Simulation summary

[GGA-PBEsol] (010) 180° DW in polar Pca21-phase HfO2, with the tetragonal pattern reversed and the polar layers in register, which is locally Pbca, strained across the polar axis by +3% along a and 0% along b (remark: not checked against measurements): domain wall energy density = 7.5 mJ/m², collective domain-wall motion barrier (one step, O crossing the cation plane) = 230.9 mJ/m², ΔP across the domain wall (oxygen crossing the cation plane) = 142.2 μC cm⁻²
[r²SCAN] w-LiI with a 180° domain wall on (10-10), zigzag IDB*, +3% biaxial strain in the c-plane (remark: not checked against measurements): domain wall energy density = 16.3 mJ/m², domain-wall motion barrier per unit wall area = 39.8 mJ/m², polarization difference across the domain wall = 39.3 μC cm⁻²
[LDA on r2SCAN+rVV10 geometries] w-Al0.833Zn0.083Hf0.083N with a 180° domain wall on (10-10), IDB* zigzag wall, one random alloy configuration, 216-site supercell (remark: not checked against measurements): domain wall energy density = 219 mJ/m², average activation energy per unit wall area for moving a flat domain wall by one step = 351 mJ/m²
[HSE06 on r2SCAN+rVV10 geometries] the 180° domain wall on (11-20) in wurtzite ZnO, the armchair inversion boundary (remark: not checked against measurements): domain wall energy density = 166.6 mJ/m², domain-wall motion barrier per unit wall area = 131.3 mJ/m²
[GGA-PBEsol] the 180° domain wall on (31-40) in wurtzite CuI, an IDB* with a kink every 3½ cells, whose step moves those kinks, at +3% biaxial strain across the polar axis (remark: not checked against measurements): domain wall energy density = 44.5 mJ/m², domain-wall motion barrier per unit wall area = 30.1 mJ/m², polarization difference across the domain wall = 50.2 μC cm⁻²
[r2SCAN on r2SCAN+rVV10 geometries] w-Al0.833Gd0.167N with a 180° domain wall on (11-20), armchair IDB, one randomly generated alloy supercell, N = 240 sites (remark: not checked against measurements): domain wall energy density = 242 mJ/m²
[GGA-PBEsol] w-InN with a 180° domain wall on (10-10), zigzag IDB*, -4% biaxial strain in the c-plane (remark: not checked against measurements; one structure has almost no gap): domain wall energy density = 251.5 mJ/m², domain-wall motion barrier per unit wall area = 558.2 mJ/m²
[r2SCAN+rVV10] w-BeO with a 180° domain wall on (10-10), zigzag IDB*, -4% biaxial strain in the c-plane (remark: not checked against measurements): domain wall energy density = 270.9 mJ/m², domain-wall motion barrier per unit wall area = 677.4 mJ/m², critical field for barrierless motion of the entire domain wall at 0 K = 41 MV/cm, polarization difference across the domain wall = 275.4 μC cm⁻²
[r²SCAN] (110) 180° DW in polar Pca21-phase Hf0.5Zr0.5O2, with the tetragonal pattern kept and the polar layers in register, cations ordered in planes that alternate along c (remark: not checked against measurements): domain wall energy density = 321.2 mJ/m², energy barrier for collective wall migration by one step (O remains in its cation tetrahedron) = 64.0 mJ/m², ΔP across the wall (O staying in its cation tetrahedron) = 103.7 μC cm⁻²
[HSE06 on r2SCAN+rVV10 geometries] w-Al0.917B0.083N with a 180° domain wall on (21-30), IDB*, kink density 1 per 2.5 cells, wall displacement via kink migration, single random-alloy realization, 216 sites (remark: not checked against measurements): domain wall energy density = 261 mJ/m²
[HSE06 on r2SCAN+rVV10 geometries] w-AlN with a 180° domain wall on (31-40), IDB* inversion domain boundary, kinks every 3½ unit cells, wall step by motion of these kinks, biaxial strain of -4% normal to the c axis (remark: not checked against measurements): domain wall energy density = 328 mJ/m², domain-wall motion barrier per unit wall area = 221.6 mJ/m²
[GGA-PBEsol] 180-degree domain wall on (10-10) in R3c-phase LiTaO3, X-wall, -2% biaxial strain in the basal plane (remark: not checked against measurements): domain wall energy density = 92.1 mJ/m², domain-wall motion barrier per unit wall area = 20.0 mJ/m², polarization difference across the domain wall = 127.9 μC cm⁻²